Calculations on AlB2-type VB2 [P6/mmm] with r2SCAN yield a DOS within ~0.2 eV of EF of 0.380 states/eV per atom and an average band velocity magnitude at EF of 5.062 10⁵ m/s. With PBE, we obtain for CaCu2Sb2 (calcium copper antimonide) [P-3m1] a DOS within ~0.2 eV of EF of 0.389 states/eV per atom.